Calculated properties

| Compound | Space group | Method | Result |
|---|---|---|---|
| HfCoRu2B | P4/mmm | DFT-r2SCAN | average QTAIM atomic volume of Hf 12.7 Å3; average QTAIM atomic volume of Co 12.1 Å3; average QTAIM atomic volume of Ru 16.8 Å3; average QTAIM atomic volume of B 6.8 Å3 |
| Rh₂YGe₂ | I4/mmm | DFT-r2SCAN | average QTAIM atomic volume of Y 15.5 Å3; average QTAIM atomic volume of Rh 18.8 Å3; average QTAIM atomic volume of Ge 17.0 Å3 |
| Cs2AgCuBr4 | Fddd | r2SCAN+rVV10 | average QTAIM atomic volume of Cs 39.8 Å3; average QTAIM atomic volume of Ag 22.3 Å3; average QTAIM atomic volume of Cu 15.2 Å3; average QTAIM atomic volume of Br 38.1 Å3 |
| Sc4GaAsTe2 | P2/m | DFT-r2SCAN | average QTAIM atomic volume of Sc 12.1 Å3; average QTAIM atomic volume of Ga 31.6 Å3; average QTAIM atomic volume of As 31.8 Å3; average QTAIM atomic volume of Te 37.1 Å3 |
| SrN₂I₂ | C2/m | r2SCAN+rVV10 | average QTAIM atomic volume of Sr 20.4 Å3; average QTAIM atomic volume of N 19.8 Å3; average QTAIM atomic volume of I 56.7 Å3 |
| IrNi₃ | C2/m | DFT-r2SCAN | average QTAIM atomic volume of Ni 10.3 Å3; average QTAIM atomic volume of Ir 15.6 Å3 |
| PdAs₄ | P2₁/c | DFT-r2SCAN | average QTAIM atomic volume of Pd 18.3 Å3; average QTAIM atomic volume of As 20.9 Å3 |
| Ba3Au4P2 | C2/m | r2SCAN+rVV10 | average QTAIM atomic volume of Ba 25.5 Å3; average QTAIM atomic volume of Au 27.4 Å3; average QTAIM atomic volume of P 24.8 Å3 |